Simulation summary

Calculations on an O atom (neighbours Ga at 1.84 Å (which has 4 O), Ga at 1.84 Å (4 O), Zn at 2.03 Å (4 O); 3.77 Å from the defect) at an O vacancy (charge 0; the missing O was bonded to 1 In and 2 Ga; nearest metals Ga at 1.9 Å, In at 2.2 Å, Ga at 3.0 Å, In at 3.0 Å and Zn at 3.5 Å) in amorphous-phase InGaZnO4 with r2SCAN with a full core hole (remark: such values missed their lab check; a learned potential made the glass; includes a lasting rearrangement of the glass) yield an O K-edge NEXAFS onset shift referenced to the same atom without the defect of -0.22 eV and a change in oxygen K-edge X-ray absorption centroid energy from that of the same atom without the defect of -0.03 eV. With DD-r2SCAN + one-dimensional multiphonon theory with HSE06 coupling, we obtain for a magnesium atom occupying a hafnium lattice site (Mg_{Hf}) in baddeleyite-type HfO2 (spin state with total moment 0 μB for defect charge 0 and 1 μB for defect charge -1) (remark: one charge is never the lowest (negative U); the carrier changes its orbital on the way; one vibration describes it poorly; the host also self-traps holes; other routes probably dominate; such values missed their lab check badly, and real capture can be far faster) a hole trapping cross-section at 300 K, direct multiphonon mechanism, trap charge -1 before capture of 1.6e-21 cm². With rev-vdW-DF2//r2SCAN+rVV10, we obtain for the reaction RuO4 → RuO3* + O* at a full inhibitor layer of HCOOH (bound by HCOOH → CHO2* + ½ H2; 6.7 per nm²) on Cu(111) (clean surface) (1.48 nm² supercell) (remark: not checked against measurements; a surface atom is drawn up, over an unknown barrier; an unconfirmed saddle; the inhibitors move aside, over an unknown barrier) a transition-state level, with the zero of energy at the separated reactants of 0.27 eV, a reaction barrier from the adsorbed state of 1.18 eV and a transition-state destabilization by the inhibitor (positive if raised), inhibited minus uninhibited surface at their respective best sites of 2.07 eV. With DD-PBE0 on HSE06 geometries, we obtain for the tungsten interstitial (W_{i}) in α-Al2O3 (charge +1, spin 1/2, about Ci symmetry, nucleus: W with 6 O at 2.13 to 2.15 Å and 2 Al at 2.28 Å, part of the defect and with the most spin) (remark: transition-metal guests' couplings missed their lab check; the orbital term is left out, and may be large; the isotropic part lacks core polarization) a b(¹⁸³W) (hyperfine tensor with A∥ = a + 2b) of 21.6 MHz. With r2SCAN, we obtain for an ordered alloy with C substituting for 1 of 32 Si atoms in Si [Fd-3m, #227] (Si31C (I-43m), uncharged cell, pure shear stress on (111) along [11-2], other stresses zero) a relative change in shear-plane spacing at 21% shear strain of 0.0 %, a relative change in shear-plane spacing at 24.5% shear strain of -0.1 %, a relative change in shear-plane spacing at 28% shear strain of -0.3 %, a relative change in shear-plane spacing at 31.5% shear strain of -0.7 %, a relative change in shear-plane spacing at 35% shear strain of -1.0 % and a relative change in shear-plane spacing at 38.5% shear strain of -1.4 %. With ωB97M-V//ωB97X-D3(BJ), we obtain for the gas-phase dissociation InMe2F⁺ → InMe2⁺ + F (remark: not checked against measurements) a dissociation energy (T = 0 K) of 1.94 eV. With r2SCAN+rVV10, we obtain for SiHMe3 adsorbed on α-quartz SiO2(0001) with 9.7 geminal silanols per nm² (not dissociated, surface concentration 0.70E14 cm-2) a deformation energy of the surface of 0.01 eV, a molecular deformation energy on adsorption of 0.00 eV, an adsorbate-slab interaction energy, excluding deformation energies of -0.41 eV and a ΔE_c,nl on adsorption (nonlocal dispersion term) of -0.25 eV. Calculations on the gas-phase reaction SiMe3(NHSiMe3) + HF → SiMe3F + SiMe3(NH2) with CCSD(T)//PBE0-D3(BJ) (remark: not checked against measurements) yield a heat of reaction at 298 K (ΔH, negative if exothermic) of -76.6 kJ/mol. With r2SCAN+rVV10, we obtain for Y,Sc-codoped polar orthorhombic (Pca2_1) ZrO2 with Y on 3.12% and Sc on 3.12% of the cation sites and compensating vacancies on 1.56% of the O sites (0 GPa, one Zr30YScO63 quasirandom supercell, spatially uniform +P to −P switching, tetragonal pathway) a mean anion displacement relative to the cations of 0.540 Å and a mean effective charge of an anion over its switching displacement of -1.97 e. With r2SCAN, we obtain for the bound F–vacancy pair, with the vacancy on the Al site, in AuAl2 [Fm-3m, #225] (nearest neighbors of F: 1 Al) (remark: it has a very soft mode at the vacancy, so its vibrations are rough) a F vibrational energy ħω (lowest of three modes, frozen host lattice) of 5 meV, a F vibrational energy ħω (middle of three modes, frozen host lattice) of 35 meV and a vibrational quantum hν of F in a rigid host (stiffest of three modes) of 55 meV. Calculations on the reaction AlH2Cl* → AlHCl* + H* on Ru(0001) with r2SCAN+rVV10//rev-vdW-DF2 (remark: this method puts whole depositions too far uphill) yield an energy of reaction with all species adsorbed separately of -0.02 eV. With r2SCAN + T-matrix and Boltzmann transport, we obtain for a hydrogen atom occupying an oxygen lattice site (H_{O}) in rutile SnO2 (defects of charge +1 at 1×10²⁰ cm⁻³, no scattering by free electrons or holes, mean over crystal directions) (remark: this method missed its lab check on dopants that give free carriers; rough, as a distortion around the defect is nearly unstable) a κ_lat at 300 K with the defects modeled as pure mass disorder of 46.7 W/mK. Calculations on a free-standing 0.75 nm thick (100) film of RuAl [Pm-3m] (5 atomic layers, both faces Al-terminated, with 5.6 H atoms/nm² adsorbed in an ordered layer on the top face, 300 K, current along [010]) with r2SCAN (remark: not checked against measurements) yield a Sharvin conductance per unit width of 4.84 G₀/nm, a ballistic conductance per unit cross-sectional area of 0.503 ×10¹⁵ S/m², a ballistic conductance per area normalized to the bulk value of 0.397, a conductivity ratio σ/σ_bulk assuming equal, constant relaxation times of 0.376 and a ballistic conductance normalized to the clean-film value in the same crystallographic direction of 1.01. Calculations on tetrakis(tert-butoxo)hafnium adsorbed on hydroxylated ZrO2(-111) in the monoclinic phase, with 4.5 bridging OH/nm² (1.33 nm² supercell) with HSE06-D3(BJ)//r2SCAN+rVV10 (remark: not checked against measurements; includes a rearrangement of the surface) yield an energy of molecular adsorption, with negative values meaning bound of -2.89 eV. With HSE06 (partly with r2SCAN force constants) + T-matrix and Boltzmann transport, we obtain for the nitrogen interstitial (N_{i}) in diamond (C) (charge state +1, free-carrier scattering neglected) (remark: the same calculation in r2SCAN missed its lab check on dopants that give free carriers; rough, as it's largely extrapolated to long waves; from a small supercell, whose images affect the defect strongly) a κ_lat(300 K) at a defect concentration of 1×10²¹ cm⁻³ of 180 W/mK. With r2SCAN+rVV10, we obtain for sphalerite-structure AlN substituted with oxygen on 6.25% of the anion sites and compensating metal vacancies on 2.08% of the cation sites (variable-cell relaxation to zero stress, Al47N45O3 supercell) a V per cation of 20.74 Å3.